Calculations on Mg diffusion along the Σ5 (001) twist grain boundary in fcc Cu with PBEsol (remark: the same calculation in r2SCAN missed its lab check; may depend on the cell's width) yield a Mg_Cu–V_Cu pair migration barrier along [310] of 0.65 eV and a Mg_Cu–V_Cu pair migration barrier along [-130] of 0.89 eV.